Computed values

NbV$_{15}$Si$_8$O$_{56}$ (R3) by HSE06 hybrid DFT → computed band-gap energy (incl. SOC) 3.92 eV
PbSi29N40 (Pm) by HSE06 hybrid DFT → computed band-gap energy (incl. SOC) 4.21 eV
tetragonal In$_2$S$_3$ by HSE06 hybrid DFT → computed band-gap energy (incl. SOC) 1.87 eV; vs experiment: band gap = 2.0 eV (β, direct)
SrMg$_{15}$Ta$_8$N$_{24}$ (P1) by r2SCANh → computed band-gap energy (incl. SOC) 4.03 eV, crystallographic density D$_x$ 5.76 g/cm³, ΔE vs. competing phases 75 meV atom⁻¹
Sr$_7$PbTa$_{32}$O$_{88}$ (P312) by HSE06 hybrid DFT → computed band-gap energy (incl. SOC) 4.30 eV
Ca7CoZr12O32 (Cm) by HSE06 hybrid DFT → computed band-gap energy (incl. SOC) 4.93 eV
BiGa$_{35}$Se$_{36}$ (P3m1) by HSE06+D3 → computed band-gap energy (incl. SOC) 1.01 eV, crystallographic density D$_x$ 5.29 g/cm³, ΔE vs. competing phases 28 meV atom⁻¹
Be16PbSi15As16P16 (P1) by r2SCANh → computed band-gap energy (incl. SOC) 1.67 eV, crystallographic density D$_x$ 3.57 g/cm³, ΔE vs. competing phases 21 meV atom⁻¹